Calculated properties

When the reaction WF* + H* → W* + HF* on Si-terminated tetragonal WSi₂(112) is calculated with harmonic transition-state theory on optB88-vdW//rev-vdW-DF2 (remark: the same calculation in rev-vdW-DF2 missed its lab check on barriers; a much lower path may exist), the log10 of the forward rate constant in s⁻¹ at 200 °C, per site at unit coverages is -20.6, the log10 of the forward rate constant in s⁻¹ at 300 °C, per site at unit coverages is -14.8, the log10 of the forward rate constant in s⁻¹ at 400 °C, per site at unit coverages is -10.6 and the common logarithm of the rate constant of the back reaction in s⁻¹ per site, at 300 °C and unit coverages is 7.4.
We ran RPBE//r²SCAN+rVV10 on the reaction SrH2* → Sr vacancy + SrH2(g) at a top Sr atom (originally bonded to 7 F) on (111) SrF₂ surface (1.29 nm² surface cell) (remark: not checked against measurements) and found that its E_des of the etch product is 4.87 eV.
We ran r²SCAN+rVV10 on a C atom (bonded to 2 H, N and C; one of 3 alike) of intact adsorbed NEt3 on hydroxylated monoclinic HfO₂(1̄11) surface (2.3 terminal OH/nm², 2.3 bridging OH/nm²) (coverage 0.76 × 10¹⁴ cm⁻²) and found that its carbon–hydrogen bond length is 1.09 Å, its carbon–nitrogen bond length is 1.50 Å, its bonded C–C distance is 1.52 Å and its vertical distance above the highest heavy atom of the adsorbate-free surface is 1.6 Å.
When an O atom (bonded to 4 Zn at 1.94 to 2.11 Å) in non-crystalline InGaZnO₄ (defect-free, melt-quenched sample 2) is calculated with r2SCAN (remark: such values missed their lab check; a learned potential made the glass), the ¹⁷O quadrupolar coupling constant C_Q is 1.69 MHz and the asymmetry parameter η of the electric field gradient tensor is 0.78.
We ran B2GP-PLYP-D3(BJ)//ωB97X-D3(BJ) on the gas-phase dissociative electron attachment e⁻ + SnMe3(GeH3) → SnMe3⁻ + GeH3 (remark: not checked against measurements) and found that its thermodynamic threshold (T = 0 K) is 1.31 eV.
When one Se atom on free-standing monolayer h-BN with a divacancy (at the transition state for permeation) is calculated with r²SCAN+rVV10 (remark: bonds of the sheet break open), the largest harmonic wavenumber from the guest-only partial Hessian (sheet frozen) is 336 cm-1, the harmonic wavenumber ν̃ of the 2nd highest guest mode (rigid membrane) is 321 cm-1 and the harmonic wavenumber of the guest with the sheet held still (3rd highest mode, negative if imaginary) is -105 cm-1.
When the interstitially C-doped Σ5 (210)[001] symmetric tilt GB in CsCl-type RuAl (2.51 solute atoms/nm²) is calculated with r²SCAN + Landauer transport (remark: this method missed its lab check on pure metals' clean boundaries; may not be converged), the ΔRA relative to the clean boundary is 0.14 fΩ m², the area-specific resistance is 1.95 fΩ m², the mean reflection coefficient for electrons is 72.3 % and the Landauer conductance per unit cross-sectional area is 0.3705 ×10¹⁵ S/m².
We ran optB88-vdW//r²SCAN+rVV10 on the reaction MoO2Cl2 → MoO2Cl2* (between the inhibitors) at a full inhibitor layer of butylamine (bound by BuNH2 → C4H10N* + ½ H2; 5.9 per nm²) on bare molybdenum(110) (1.54 nm² supercell) (remark: not checked against measurements; the inhibitors move aside, over an unknown barrier) and found that its E(adsorbed products) − E(separated reactants) is -2.26 eV.
We ran optB88-vdW//rev-vdW-DF2 on the reaction CH3C(CH2)(CH3)N* → CH3C(CH)(CH3)N* + H* on Si-terminated hexagonal MoSi2(10-11) (remark: the same calculation in rev-vdW-DF2 missed its lab check) and found that its Ea from the adsorbed reactant is 1.14 eV.
When the reaction Si2Cl6 → Si(SiCl3)Cl2* + Cl* at a full inhibitor layer of butanethiol (bound by BuSH → C4H9* + S* + ½ H2; 2.7 per nm²), less one molecule per cell, on bare W(110) (1.48 nm² cell) is calculated with optB88-vdW//r²SCAN+rVV10 (remark: not checked against measurements), the E(adsorbed products) − E(separated reactants) is -2.32 eV.
We ran scalar-relativistic LDA on the Ba–Pt pair (neutral atoms, isolated) (ΔE = E_pair − ΣE_atom, lowest electronic state identified) (remark: not checked against measurements; lacks spin-orbit coupling, which matters here) and found that its interatomic potential energy U(r) at r = 2 Å is -3.800 eV and its interatomic potential energy U(r) at r = 2.2 Å is -5.705 eV.
When the P42/mnm phase of SnO₂ in which titanium substitutes for 3.12% of the tin atoms (8.6×10²⁰ dopants per cm³) (periodically doped with neutral impurities, r2SCAN cell parameters from before doping, excluding SOC) is calculated with LAK on r²SCAN geometries (remark: not checked against measurements), the mean energy of the third-lowest Ti d level in the conduction band (above the valence band edge) is 5.51 eV, the bottom of the third-lowest Ti d level in the conduction band (above the valence band edge) is 5.04 eV, the top of the third-lowest Ti d level in the conduction band (above the valence band edge) is 5.67 eV, the filling of the third-lowest Ti d level in the conduction band is 0.0 % and the share on Ti of the third-lowest Ti d level in the conduction band is 38 %.
We ran HSE06 on oxygen vacancy (V_O) in the vicinity of the Al₂O₃/Al₀.₂₅Ga₀.₇₅N(0001) interface (amorphous Al₂O₃ on Al₀.₂₅Ga₀.₇₅N(0001̄) (N face), interface no. 2, 3.9 Å from the interface into the Al₂O₃, site with 4 Al nearest neighbours) (remark: one site in one model) and found that its total spin magnetisation in charge state +1 is 1 μB, its shortest Al-Al distance across the vacancy in charge state +1 is 2.95 Å and its maximum Hirshfeld spin moment on a single atom (Al), charge state +1 is 0.18 μB.
When interfacial Al in Mo(110)/bcc Ta(110) matched in a coincidence cell (areal solute density 1/0.63 nm⁻², commensurate 9:8 surface cells, θ = 19.5°, ε(Ta) = 1.1%, 1.1%) is calculated with r2SCAN (remark: this method missed its lab check; an idealized interface, with no sites tried inside the Ta; an atom of the conductor has entered the other material), the free-surface minus interface segregation energy per solute atom (Rice-Wang, negative = embrittling), with the solute on the Mo fracture surface is -0.91 eV and the change in work of separation per unit area (solute on the Mo fracture surface) is -0.23 J/m².
When a Sn dopant on an As site (Sn_As) in cubic GaAs (ground-state structure at each charge state q) is calculated with HSE06, the algebraically smallest eigenvalue of Pij, the elastic dipole tensor, in the 0 charge state (positive if the crystal expands) is 2.1 eV, the intermediate eigenvalue of the elastic dipole tensor in charge state 0 (positive for lattice expansion) is 7.8 eV and the largest principal value of the elastic dipole tensor in charge state 0 (positive for lattice expansion) is 7.8 eV.
We ran HSE06-D3(BJ)//r²SCAN+rVV10 on the reaction SiH3CH3(g) → SiH2CH3* + H* (dissociative adsorption) at the two atoms of the upper terrace's last dimer (bare Si and bare Si) on clean Si(001)-2×1 with rebonded SB steps (4.73 nm² cell) (remark: r2SCAN+rVV10 missed its lab check on barriers; a structure isn't fully relaxed; the steps were kept buckled, though a level form with spins is lower in some methods) and found that its Ea from the adsorbed state is 0.21 eV and its effective energy barrier (largest climb from any state to any later state on the path) is 0.21 eV.
When a Re dopant on a Si site (Re_Si) in low quartz (SiO₂) (total spin moment of 2 μB in the +1 charge state and 1 μB in the 0 charge state) is calculated with HISS (remark: such barriers missed their lab check, and real ones can be far lower), the Marcus-theory energy barrier to electron capture, initial charge +1 is 1.59 eV and the ΔEb for h⁺ capture (Marcus), initial charge state 0 is 1.48 eV.
When the gas-phase reaction Al(iPr-amd)I2 → Al(iPr-amd)I + I (iPr-amd: N,N'-diisopropylacetamidinate) is calculated with ωB97M(2)//PBE0-D3(BJ) (remark: not checked against measurements), the 298 K enthalpy of reaction is 368.9 kJ/mol.
We ran HSE06 on interstitial Mg in α-AlF3 (R-3c) (remark: a lower state may be missing; the guest may have taken a host atom's site; the host's gap may be too narrow; this method missed its lab check) and found that its E(0/2+) - E_VBM is 8.12 eV and its E_CBM - E(0/2+) is 2.42 eV.
When substitutional C at a site 4.6 Å below the Ta(110) surface (C does not stay on-site when relaxed) is calculated with rev-vdW-DF2, the C height above the topmost atoms of the clean surface is -4.62 Å, the off-centre displacement of the carbon atom is 1.47 Å, the r(C–nearest Ta) is 2.15 Å, the Bader charge on C is -1.61 e and the maximum atomic displacement d_max in the host is 0.37 Å.
When intact Al–O bond near the amorphous Al₂O₃/amorphous InGaZnO₄ interface (0.8 Å into the amorphous Al2O3 from interface 2, total charge 0, reaction: Al-O + H2 → Al-H + H-O) is calculated with RPBE (remark: one path at one site in one model; a doubtful saddle; no saddle lies above both ends; not checked against measurements), the Ea,fwd is 0.48 eV and the reverse barrier is 0.00 eV.
When the reaction [C4H9O3P]H* + MoCl5 → [C4H9O3P]MoCl4* + HCl at a full inhibitor layer of butylphosphonic acid (bound by BuPO3H2 → PC4H10O3* + ½ H2; 5.6 per nm²), less one molecule per cell, on pristine TiN(100) (1.78 nm² supercell, gas pressure 10 Pa) is calculated with transition-state theory on rev-vdW-DF2//r²SCAN+rVV10 (remark: not checked against measurements; an unconfirmed saddle; each molecule is taken to wait as the bound ion; the adsorbed precursor is ionized, so this holds only at about one per cell; with estimated vibrations), the Arrhenius activation energy Ea with the adsorbed state as initial state, T = 400 °C is 1.31 eV and the decadic logarithm of the rate coefficient in s⁻¹ for reaction out of the adsorbed state at 400 °C is 1.0.
When a Sn dopant on an Al site (Sn_Al) in wurtzite AlN (P6₃mc) (Δμi = 0 for all elements, relative to the elemental phases) is calculated with HSE06 (remark: not checked against measurements), the defect formation enthalpy with the Fermi energy at midgap is 4.28 eV, the equilibrium charge state for a mid-gap Fermi level is 1 e, the formation energy in the +1 charge state with the Fermi level at the valence band maximum is 1.49 eV and the formation energy in the -1 charge state with the Fermi level at the valence band maximum is 10.49 eV.
We ran optB88-vdW//rev-vdW-DF2 on WAl₁₂ (Im3̄) and found that its harmonic formation enthalpy at 298 K is -0.102 eV per atom.
When the reaction Ni(tmeda)Cl2(g) + 5/2 AlH(CH3)2(g) → NiAl(s) + 5/6 Al(CH3)3(g) + 2/3 AlCl3(g) + tmeda(g) + 5/2 CH4(g) (tmeda: tetramethylethylenediamine) is calculated with rev-vdW-DF2 (remark: this method missed its lab check, putting depositions too far uphill), the reaction energy from total electronic energies is -5.47 eV, the Gibbs free energy of reaction at 200 °C and 1 bar partial pressure of each gas is -5.97 eV, the Gibbs free energy of reaction at 300 °C and 1 bar partial pressure of each gas is -6.10 eV and the Gibbs free energy of reaction at 400 °C and 1 bar partial pressure of each gas is -6.23 eV.
When interstitial H in BN (F-43m) (in its lowest form at each charge) is calculated with HSE06 (remark: not checked against measurements), the defect relaxation volume for q = 0 is 5.1 Å3, the slope of the defect formation energy versus biaxial strain in the (001) plane (tensile positive) for charge state 0 is -200 meV/%, the minimum ∂E_form/∂ε over orientations, uniaxial tension along [110] with lateral relaxation, charge state 0 is -185 meV/% and the strain derivative of the defect formation energy for uniaxial stress along [110] (tensile strain positive), charge state 0, maximum over defect orientations is -17 meV/%.
We ran rev-vdW-DF2 on the reaction MoH2Cp2* → MoHCp2* + H* on Mo/N-terminated β-Mo2N(001) (remark: this method puts whole depositions too far uphill) and found that its reaction energy with each species adsorbed separately is 0.23 eV.
When the Ba–Ta pair (neutral atoms, isolated) (projectile: Ba, target: Ta at rest, energy: lab frame, scattering: classical, potential: repulsive part, state: lowest found) is calculated with scalar-relativistic r²SCAN (remark: not checked against measurements), the elastic stopping cross section at 176 eV is 499 eV Å², the elastic stopping cross section at 528 eV is 972 eV Å², the elastic stopping cross section at 1759 eV is 1860 eV Å² and the elastic stopping cross section at 5277 eV is 3130 eV Å².
When gaseous Si(OH)(OEt)2 (name: diethoxo(hydroxo)silicon) is calculated with ωB97M-V without VV10//ωB97X-D3(BJ), the permanent dipole moment (PDM) is 0.82 D.
We ran r²SCAN-D4//ωB97X-D3(BJ) on gaseous MoCp(allyl)(CO)2 (name: (allyl)dicarbonyl(cyclopentadienyl)molybdenum) (remark: not checked against measurements) and found that its vertical ionization energy is 7.12 eV, its adiabatic ionization energy is 6.87 eV, its adiabatic electron affinity including structural rearrangement of the anion is 0.42 eV and its VDE of the rearranged anion is 2.37 eV.
When a top Zn atom (originally bonded to 4 F and 1 O) carrying 2 NH3 on fluorinated wurtzite ZnO(10-10), with 11.9 F per nm² (1.34 nm² cell) is calculated with r²SCAN+rVV10 (remark: the surface is metastable, as it has a lower form), the net Bader charge on the Zn atom is 1.29 e, the total ligand charge from Bader analysis is 0.34 e, the Zn atom outward displacement is 1.54 Å, the minimum bond length of the Zn atom to the surface is 1.94 Å and the number of remaining Zn–surface bonds is 2.
When the RuH₂ + H → RuH + H₂ reaction with all species adsorbed on Ru(0001) is calculated with RPBE//rev-vdW-DF2 (remark: this method puts whole depositions too far uphill), the reaction energy with each species adsorbed separately is 0.51 eV.